DFT results

## C12H8O4Pb in C2/c
r2SCAN+rVV10 results
formation enthalpy: -0.3 eV atom⁻¹

## Fr2RbGdCl6 in No. 225
r2SCAN+rVV10 results
spontaneous magnetization: 0.22 T